Ni3Pt4Ta2 (space group C2/m), (001) surface, film 7.5 angstroms in thickness by r²SCAN => near-Fermi-level density of states (DOS, window half-width ≈ 0.2 eV) 0.901 states/eV per atom
RhMoP (space group Pnma), P_Rh^0, 24-atom simulation cell by BEEF-vdW => near-Fermi-level density of states (DOS, window half-width ≈ 0.4 eV) 0.601 states/eV per atom
PdGeS3, nanosheet by DFT-LDA (remark: doubtful: this method may have relaxed the cell to another structure than the given one) => computed largest spacing between adjacent energy levels near the Fermi level 1.596 eV, computed HOMO-LUMO energy gap ΔEHL 1.596 eV
Al2NiY (space group Cmmm), (100) surface, film 8.3 angstroms in thickness by r²SCAN => near-Fermi-level density of states (DOS, window half-width ≈ 0.2 eV) 0.709 states/eV per atom
Ni2PtCo3Mn2 (space group Cmmm) by EV93 => near-Fermi-level density of states (DOS, window half-width ≈ 0.4 eV) 1.236 states/eV per atom, spin polarisation in the vicinity of the Fermi level -29.74 %, largest on-site spin moment 3.338 Bohr magnetons
Sn3O4 (space group P21/c), Mo_Sn (3-fold site), on 1 of 12 sublattice sites by r²SCAN+rVV10 => unit cell dimension a 7.760 angstrom, b 4.729 angstrom, c 5.816 angstrom, average distance from the impurity site to the 3 nearest atoms 1.975 angstrom, relative change in volume per atom -5.738 %
Al2ZnSc2 (space group P4/mbm), (100) surface, film 6.5 angstroms in thickness by DFT-LDA (remark: doubtful: it includes the strain energy of another functional's geometry) => surface energy σ 1.68 J/m^2
Bi2O2Te (space group I4/mmm), Y substituting for Bi, 1 in 10 by HSE12s => near-Fermi-level density of states (DOS, window half-width ≈ 0.4 eV) 0.014 states/eV per atom
Pb6STe5 (space group P-3m1), (10-10) surface, 11.7 Å film by GGA-PBEsol => IP 4.60 eV
Rh4ZrY3 (space group P4/mmm), V_Y^0 (14-fold site), 32-atom simulation cell by r²SCAN => near-Fermi-level density of states (DOS, window half-width ≈ 0.4 eV) 0.499 states/eV per atom
Si5C (space group P-4m2) by GGA-PBEsol => near-Fermi-level density of states (DOS, window half-width ≈ 0.4 eV) 0.071 states/eV per atom
Hf3Sc2YN6 (space group C2/m) by r²SCAN => volume 12.0 Å^3/atom
Y3PdZn2 (space group P4/mmm) by optB88-vdW => near-Fermi-level density of states (DOS, window half-width ≈ 0.2 eV) 0.700 states/eV per atom
Al3YO6 (space group C2/c), (100) surface, film 9.6 angstroms in thickness by HSE => conduction band minimum below the vacuum level 1.90 eV
PdCoTiZr (space group P4mm), (110) surface, film 4.2 angstroms in thickness by PET-OMat-S (machine-learned potential) => surface energy σ 1.40 J/m^2
K2Ag2TiSe4 (space group C222), neutral Ti-on-Ag antisite (site 2 of 2), 36-atom cell, from the pure elements by GGA-PBEsol => formation energy E_f -0.50 eV
ZrIrAs (space group Imm2) by OFR2 (remark: doubtful: it includes the strain energy of another functional's geometry) => E_form -0.94 eV per atom
VW3S7Se (space group P3m1), Sb_Se, on 1 of 4 sublattice sites by HSE06+D3(BJ) (remark: doubtful: it includes the strain energy of another functional's geometry) => substitution energy E_sub 2.48 eV
CuNiCaSi2 (space group I-4m2), N_i^0, 25-atom supercell, referenced to the pure elements by r²SCAN+rVV10 => formation energy E_f -0.97 eV
Cd3S2Te (space group Fdd2), (010) surface, film 19.2 angstroms in thickness by HSE => average nearest-neighbor distance 2.575 angstrom, distance between the top and bottom atomic planes of the slab 17.79 angstrom, minimum atomic pair distance r_min 2.462 angstrom
Sn3Ge4Si5 (space group Pm), V_Si^0 (site 5 of 5), 24-atom supercell, referenced to the pure elements by DFT-LDA (remark: doubtful: it includes the strain energy of another functional's geometry) => formation energy E_f 1.90 eV
LiBiF4 (space group I41/a), (001) surface, 11.2 Å film by r²SCAN => conduction band minimum below the vacuum level 3.05 eV
Ni5ZrSc4 (space group P4/mmm) by MACE-MPA-0 (machine-learned potential) => elastic stiffness constant C44 38.92 GPa, polycrystalline Poisson's ratio ν (Hill average) 0.326, longitudinal sound speed in the polycrystalline material 5.342 km/s, transverse sound velocity vt of the polycrystalline aggregate 2.716 km/s, Debye temperature from elastic constants 357.9 K
ZnMo2 (space group P-3m1) by r²SCAN => volume 15.1 Å^3/atom